Simulation summary

| formula | space group | system | theory | remark | isotropic hyperfine coupling constant of ¹⁷⁷Hf [MHz] | dipolar ¹⁷⁷Hf hyperfine coupling constant T (A∥ = a_iso + 2T) [MHz] |
|---|---|---|---|---|---|---|
| monoclinic HfO2 | P21/c | silver interstitial, charge 0, spin 1/2, about C1 symmetry, nucleus: Hf with 7 O at 2.09 to 2.32 Å and 1 Ag at 2.57 Å, 2.57 Å from the atom with the most spin | r2SCAN on HSE06 geometries | hardly checked against measurements for such a metal; this charge is never the stable one; the orbital term is left out, and may be large; the isotropic part lacks core polarization | 7.87 | 6.26 |